Crystal & Symmetry & Case & Functional & Result \\
\hline
La$_3$Ni$_2$B$_2$N$_3$ & I4/mmm, #139 & biaxial ε$_∥$ = +2.4%, (001) plane & MACE-MPA-0 (machine-learned potential) & strain-induced change in total energy 10.01 meV per atom; mean biaxial stress (tension positive) 4.534 GPa \\
willemite-II Si$_3$N$_4$ & I$\bar{4}$3d, #220 & applied [001]–[110] shear of +2.25% & GGA-PBE & strain-induced change in total energy 3.247 meV per atom; shear stress τ 4.723 GPa \\
ordered PbHf$_{0.5}$Ti$_{0.5}$O$_3$ & I4/m, #87 & biaxial ε$_∥$ = +0.8%, (001) plane & GGA-PBEsol & strain-induced change in total energy 1.339 meV per atom; mean biaxial stress (tension positive) 2.369 GPa \\
ordered In$_{0.5}$Ga$_{0.5}$Se$_{0.5}$Te$_{0.5}$ & Ima2, #46 & biaxial ε$_∥$ = -1.2%, (001) plane & r²SCAN & strain-induced change in total energy 1.491 meV per atom; mean biaxial stress (tension positive) -0.643 GPa \\
ScAlO3 perovskite & Pnma & +0.75% biaxial strain in the (010) plane & rigid-ion Morse (force field) & strain-induced change in total energy 1.388 meV per atom; mean biaxial stress (tension positive) 3.070 GPa \\
ordered InP$_{0.5}$Sb$_{0.5}$ & R3m, #160 & applied [1$\bar{1}$00]–[11$\bar{2}$0] shear of +3% & vdW-DF & strain-induced change in total energy 1.936 meV per atom; shear stress τ 0.636 GPa \\
ordered CuIn$_{0.75}$Al$_{0.25}$O$_2$ & P2/m, #10 & uniaxial [001] strain of +1%, laterally clamped & PET-OMAD-S (machine-learned potential) & strain-induced change in total energy 1.463 meV per atom; uniaxial stress σ (positive in tension) 3.630 GPa \\
PbSnSSe & Pmm2, #25 & applied [010]–[100] shear of +3% & r²SCAN & strain-induced change in total energy 1.263 meV per atom; shear stress τ 0.489 GPa \\
K$_2$AgVSe$_4$ & Fddd, #70 & biaxial ε$_∥$ = -3%, (001) plane & SevenNet-0 (machine-learned potential) & strain-induced change in total energy 5.522 meV per atom; mean biaxial stress (tension positive) -1.034 GPa \\
ordered Mg$_{0.5}$Zn$_{0.5}$GeO$_3$ & R3, #146 & -0.8% [11$\bar{2}$0] uniaxial strain & rigid-ion Morse (force field) & strain-induced change in total energy 0.586 meV per atom; uniaxial stress σ (positive in tension) -2.409 GPa \\
ZnInAlO$_4$ & Imma, #74 & applied [100]–[001] shear of +3.38% & GGA-PBE & strain-induced change in total energy 3.941 meV per atom; shear stress τ 3.245 GPa \\
HfTaNb$_2$N$_4$ & C2/m, #12 & -1% [100] uniaxial strain & PET-OMat-S (machine-learned potential) & strain-induced change in total energy 0.778 meV per atom; uniaxial stress σ (positive in tension) -2.224 GPa \\
ordered Ge$_{0.9}$Si$_{0.1}$ & R3m, #160 & biaxial ε$_∥$ = -1.5%, (10$\bar{1}$0) plane & PET-MAD-S 1.6 (machine-learned potential) & strain-induced change in total energy 4.107 meV per atom; mean biaxial stress (tension positive) -2.018 GPa \\
V$_3$Mn & Cmmm, #65 & +2.4% [001] uniaxial strain & PET-OMAD-S (machine-learned potential) & strain-induced change in total energy 2.594 meV per atom; uniaxial stress σ (positive in tension) 2.983 GPa \\
LaYSc$_2$O$_6$ & P$\bar{3}$m1, #164 & ε$_{biax}$ = +3% in the (10$\bar{1}$0) plane, all other strains zero & MACE-MPA-0 (machine-learned potential) & strain-induced change in total energy 23.81 meV per atom; mean biaxial stress (tension positive) 8.191 GPa \\
ordered W$_{0.5}$Mo$_{0.5}$N & Imm2, #44 & ε$_{biax}$ = +3.6% in the (001) plane, all other strains zero & PET-OMat-S (machine-learned potential) & strain-induced change in total energy 64.20 meV per atom; mean biaxial stress (tension positive) 25.64 GPa \\